DFT results

SCAN+rVV10 run on Po6Bi2As4Se3 [C2/m] (remark: doubtful: it includes the strain energy of another functional's geometry) finished: mixing enthalpy with respect to R-3m Po2As2Se and R-3m Po2Bi2Se = 28.70 meV per atom